compound; system; method; remark; result
sodium–tungsten neutral-atom pair in isolation; lowest state found, referenced to the free atoms; scalar-relativistic Hartree-Fock; "not checked against measurements; lacks spin-orbit coupling, which matters here"; "interaction energy at a separation of 1.5 Å 14.83 eV; interaction energy at a separation of 1.6 Å 10.58 eV; interaction energy at a separation of 1.8 Å 5.625 eV; interaction energy at a separation of 2 Å 3.066 eV; interaction energy at a separation of 2.2 Å 1.636 eV; interaction energy at a separation of 2.4 Å 0.812 eV"
chlorine–rhodium neutral-atom pair in isolation; lowest state found, referenced to the free atoms; scalar-relativistic Hartree-Fock; not checked against measurements; "interaction energy at a separation of 1.2 Å 43.36 eV; interaction energy at a separation of 1.3 Å 27.82 eV; interaction energy at a separation of 1.4 Å 17.75 eV; interaction energy at a separation of 1.5 Å 11.06 eV; interaction energy at a separation of 1.6 Å 6.551 eV; interaction energy at a separation of 1.8 Å 1.409 eV"
an isolated pair of neutral O and Cu atoms; lowest electronic state found, relative to the separate atoms; scalar-relativistic Hartree-Fock; not checked against measurements; "interaction energy at a separation of 0.125 Å 11086.1 eV; interaction energy at a separation of 0.15 Å 7988.4 eV; interaction energy at a separation of 0.2 Å 4518.6 eV; interaction energy at a separation of 0.25 Å 2807.8 eV; interaction energy at a separation of 0.3 Å 1879.6 eV; interaction energy at a separation of 0.35 Å 1312.0 eV"
an isolated pair of neutral Ta and Re atoms; lowest electronic state found, relative to the separate atoms; scalar-relativistic r2SCAN; "not checked against measurements; lacks spin-orbit coupling, which matters here"; "interaction energy at a separation of 1.1 Å 155.2 eV; interaction energy at a separation of 1.2 Å 91.16 eV; interaction energy at a separation of 1.3 Å 52.18 eV; interaction energy at a separation of 1.4 Å 28.30 eV; interaction energy at a separation of 1.5 Å 13.80 eV; interaction energy at a separation of 1.6 Å 5.155 eV"
argon–scandium neutral-atom pair in isolation; lowest state found, referenced to the free atoms; scalar-relativistic ωB97M-V; not checked against measurements; "interaction energy at a separation of 3 Å 0.197 eV; interaction energy at a separation of 3.25 Å 0.110 eV; interaction energy at a separation of 3.5 Å 0.052 eV"
hydrogen–lutetium neutral-atom pair in isolation; lowest state found, referenced to the free atoms; scalar-relativistic CCSD(T); not checked against measurements; "interaction energy at a separation of 0.3 Å 483.3 eV; interaction energy at a separation of 0.35 Å 329.3 eV; interaction energy at a separation of 0.4 Å 232.8 eV; interaction energy at a separation of 0.45 Å 168.5 eV; interaction energy at a separation of 0.5 Å 123.9 eV; interaction energy at a separation of 0.6 Å 69.38 eV"
vanadium–tantalum neutral-atom pair in isolation; lowest state found, referenced to the free atoms; scalar-relativistic r2SCAN; not checked against measurements; "interaction energy at a separation of 0.3 Å 9355.1 eV; interaction energy at a separation of 0.35 Å 6228.5 eV; interaction energy at a separation of 0.4 Å 4237.4 eV; interaction energy at a separation of 0.45 Å 2945.0 eV; interaction energy at a separation of 0.5 Å 2100.2 eV; interaction energy at a separation of 0.6 Å 1136.8 eV"
an isolated pair of neutral Se atoms; lowest electronic state found, relative to the separate atoms; scalar-relativistic ωB97M-V; not checked against measurements; "interaction energy at a separation of 1.2 Å 56.14 eV; interaction energy at a separation of 1.3 Å 35.46 eV; interaction energy at a separation of 1.4 Å 21.45 eV; interaction energy at a separation of 1.5 Å 12.04 eV; interaction energy at a separation of 1.6 Å 5.812 eV; interaction energy at a separation of 1.8 Å -0.732 eV"
helium–scandium neutral-atom pair in isolation; lowest state found, referenced to the free atoms; scalar-relativistic MP2; not checked against measurements; "interaction energy at a separation of 0.05 Å 8562.7 eV; interaction energy at a separation of 0.07 Å 5458.3 eV; interaction energy at a separation of 0.1 Å 3252.1 eV; interaction energy at a separation of 0.125 Å 2302.6 eV; interaction energy at a separation of 0.15 Å 1717.7 eV; interaction energy at a separation of 0.2 Å 1057.7 eV"
titanium–indium neutral-atom pair in isolation; lowest state found, referenced to the free atoms; scalar-relativistic ωB97M-V; not checked against measurements; "interaction energy at a separation of 0.25 Å 11021.4 eV; interaction energy at a separation of 0.3 Å 7166.1 eV; interaction energy at a separation of 0.35 Å 4825.0 eV; interaction energy at a separation of 0.4 Å 3379.4 eV; interaction energy at a separation of 0.45 Å 2443.4 eV; interaction energy at a separation of 0.5 Å 1818.0 eV"
an isolated pair of neutral Ge and Br atoms; lowest electronic state found, relative to the separate atoms; scalar-relativistic PBE0; not checked against measurements; "interaction energy at a separation of 1.2 Å 52.70 eV; interaction energy at a separation of 1.3 Å 33.77 eV; interaction energy at a separation of 1.4 Å 20.95 eV; interaction energy at a separation of 1.5 Å 12.28 eV; interaction energy at a separation of 1.6 Å 6.448 eV; interaction energy at a separation of 1.8 Å 0.004 eV"
an isolated pair of neutral Ar and Cd atoms; lowest electronic state found, relative to the separate atoms; scalar-relativistic PBE0; not checked against measurements; "interaction energy at a separation of 0.7 Å 543.5 eV; interaction energy at a separation of 0.8 Å 325.3 eV; interaction energy at a separation of 0.9 Å 202.8 eV; interaction energy at a separation of 1 Å 131.9 eV; interaction energy at a separation of 1.1 Å 88.71 eV; interaction energy at a separation of 1.2 Å 60.78 eV"
an isolated pair of neutral Cr and Kr atoms; lowest electronic state found, relative to the separate atoms; scalar-relativistic MP2; not checked against measurements; "interaction energy at a separation of 1.8 Å 5.564 eV; interaction energy at a separation of 2 Å 2.543 eV; interaction energy at a separation of 2.2 Å 1.190 eV; interaction energy at a separation of 2.4 Å 0.587 eV; interaction energy at a separation of 2.6 Å 0.310 eV; interaction energy at a separation of 2.8 Å 0.172 eV"
aluminum–cobalt neutral-atom pair in isolation; lowest state found, referenced to the free atoms; scalar-relativistic CCSD(T); "not checked against measurements; less sure, as one determinant describes the pair poorly"; "interaction energy at a separation of 1.1 Å 32.89 eV; interaction energy at a separation of 1.8 Å 0.394 eV"
lithium–argon neutral-atom pair in isolation; lowest state found, referenced to the free atoms; scalar-relativistic PBE0; not checked against measurements; "interaction energy at a separation of 0.05 Å 11049.4 eV; interaction energy at a separation of 0.07 Å 7056.5 eV; interaction energy at a separation of 0.1 Å 4207.5 eV; interaction energy at a separation of 0.125 Å 2972.3 eV; interaction energy at a separation of 0.15 Å 2210.7 eV; interaction energy at a separation of 0.2 Å 1360.1 eV"
manganese–zinc neutral-atom pair in isolation; lowest state found, referenced to the free atoms; scalar-relativistic CCSD(T); not checked against measurements; "interaction energy at a separation of 2.4 Å 0.631 eV; interaction energy at a separation of 2.6 Å 0.301 eV; interaction energy at a separation of 2.8 Å 0.134 eV"
phosphorus–iodine neutral-atom pair in isolation; lowest state found, referenced to the free atoms; scalar-relativistic MP2; not checked against measurements; "interaction energy at a separation of 1 Å 144.5 eV; interaction energy at a separation of 1.1 Å 99.31 eV; interaction energy at a separation of 1.2 Å 68.32 eV; interaction energy at a separation of 1.3 Å 46.26 eV; interaction energy at a separation of 1.4 Å 30.49 eV; interaction energy at a separation of 1.5 Å 19.37 eV"
lithium–potassium neutral-atom pair in isolation; lowest state found, referenced to the free atoms; scalar-relativistic MP2; not checked against measurements; "interaction energy at a separation of 0.25 Å 953.4 eV; interaction energy at a separation of 0.3 Å 657.3 eV; interaction energy at a separation of 0.35 Å 463.9 eV; interaction energy at a separation of 0.4 Å 335.1 eV; interaction energy at a separation of 0.45 Å 248.1 eV; interaction energy at a separation of 0.5 Å 188.6 eV"
krypton–iodine neutral-atom pair in isolation; lowest state found, referenced to the free atoms; scalar-relativistic MP2; not checked against measurements; "interaction energy at a separation of 0.4 Å 5289.0 eV; interaction energy at a separation of 0.45 Å 3752.5 eV; interaction energy at a separation of 0.5 Å 2757.0 eV; interaction energy at a separation of 0.6 Å 1601.6 eV; interaction energy at a separation of 0.7 Å 969.9 eV; interaction energy at a separation of 0.8 Å 592.3 eV"
an isolated pair of neutral Ni and Cs atoms; lowest electronic state found, relative to the separate atoms; scalar-relativistic CCSD(T); "not checked against measurements; less sure, as one determinant describes the pair poorly"; "interaction energy at a separation of 0.5 Å 2221.1 eV; interaction energy at a separation of 2 Å 1.000 eV; interaction energy at a separation of 2.2 Å 0.088 eV"
tantalum–iridium neutral-atom pair in isolation; lowest state found, referenced to the free atoms; scalar-relativistic PBE0; "not checked against measurements; lacks spin-orbit coupling, which matters here"; "interaction energy at a separation of 1.1 Å 165.2 eV; interaction energy at a separation of 1.2 Å 98.53 eV; interaction energy at a separation of 1.3 Å 57.69 eV; interaction energy at a separation of 1.4 Å 32.31 eV; interaction energy at a separation of 1.5 Å 16.59 eV; interaction energy at a separation of 1.6 Å 6.946 eV"
yttrium–niobium neutral-atom pair in isolation; lowest state found, referenced to the free atoms; scalar-relativistic PBE0; "not checked against measurements; the basis may hold a barely bound electron too tightly"; interaction energy at a separation of 0.35 Å 6585.8 eV
indium–tantalum neutral-atom pair in isolation; lowest state found, referenced to the free atoms; scalar-relativistic Hartree-Fock; not checked against measurements; "interaction energy at a separation of 0.4 Å 7969.1 eV; interaction energy at a separation of 0.45 Å 5488.8 eV; interaction energy at a separation of 0.5 Å 3887.9 eV; interaction energy at a separation of 0.6 Å 2107.3 eV; interaction energy at a separation of 0.7 Å 1209.2 eV; interaction energy at a separation of 0.8 Å 711.0 eV"
beryllium–potassium neutral-atom pair in isolation; lowest state found, referenced to the free atoms; scalar-relativistic r2SCAN; not checked against measurements; "interaction energy at a separation of 0.7 Å 102.2 eV; interaction energy at a separation of 0.8 Å 68.81 eV; interaction energy at a separation of 0.9 Å 45.72 eV; interaction energy at a separation of 1 Å 30.45 eV; interaction energy at a separation of 1.1 Å 20.59 eV; interaction energy at a separation of 1.2 Å 14.19 eV"